SevenNet-l3i5 (machine-learned potential) gives Mg2SSe (P3m1) a mean atomic volume of 25.0 A^3/atom.

DFT (PBEsol) gives Hg on the Al site in GaAlP2 (#156) (1 of 9 replaced) a substitution energy of 2.30 eV.

rVV10 predicts that GeBi2S2Te2 (#160) (remark: without LO-TO splitting) has a top zone-centre optical mode of 221 cm^-1.

MACE-MPA-0+D3(BJ) (machine-learned potential) gives BaSrHfZrO6 (#15) a formation energy per atom of -3.54 eV per atom.

DFT (PBEsol) gives a (001)-oriented rock salt magnesium sulfide surface (12.9 Å thick) an average distance from each atom to its closest neighbor of 2.551 Å, a vertical distance between the film's topmost and bottommost nuclei of 10.51 Å and a minimum atomic pair distance r_min of 2.495 Å.

DFT-LDA gives a neutral Zn vacancy in CdZnTe2 (#156) (36-atom supercell, elemental reference states) a ΔE_f of 2.07 eV.

DFT (PBEsol) gives Pb on the In site (site 5 of 7) in In7GaN8 (#156) (with 14.3% lead) an a of 3.518 Å, a cell length c of 23.05 Å, a mean dopant-site bond length (CN = 4) of 2.270 Å and a volume change per atom of 2.815 %.

DFT (r2SCAN) gives V substituting for Ti in Mg3Ti2O7 (Cmc21) (12.5% V) a net spin magnetisation per cell of 1 μ_B and a largest local magnetic moment (spin contribution) of 0.949 μ_B.